compound & symmetry & theory & mixing energy relative to Cs2MgCl4 and Cs2MgI4 in the I4/mmm structure [meV atom⁻¹] \\
\hline
Cs2MgI2Cl2 & I4/mmm & HSE06 & -5.792 \\